Calculations on GaZn2Rh4Hf (P4/mmm, no. 123) with r2SCAN yield an electric field gradient V_zz at Ga of 0.32 ×10²¹ V/m², an EFG asymmetry (Ga) of 0.00, a Ga quadrupolar coupling constant C_Q (absolute value) of 1.31 MHz and a max. NQR freq. (Ga) of 0.654 MHz.

With r2SCAN, we obtain for ReMgRa2O6 (Fm-3m, no. 225) a nearest-neighbour Re–O distance of 1.94 Å, a nearest-neighbour Mg–O distance of 2.17 Å and a nearest-neighbour Ra–O distance of 2.91 Å.